Zn₄KP₃ [P4/mmm] by r²SCAN → formation energy per atom -0.4 eV per atom
Lu2YFe3Al3 [R-3m] by r²SCAN → total magnetic moment per atom 0.0 μB/atom
MoCoAs₂O₆ [I-42d] by r2SCAN+U → cell volume per atom 15 Å³ per atom
K₂CsAs [Fm-3m] by r2SCAN+rVV10 → crystallographic density Dx 3.47 g/cm3, cohesive energy per atom 1.90 eV per atom